First-principles data

With hybrid DFT (HSE06), we obtain for Y₁₅Ag₁₆SbSe₃₂ in P1, No. 1 a computed Eg of 2.10 eV.